DFT results

MgPbZrHfO6 [I-4] was studied in MACE-MPA-0+D3(BJ) (machine-learned potential), where its lowest optical phonon frequency at Γ (imaginary shown as negative) equals -187.2 1/cm.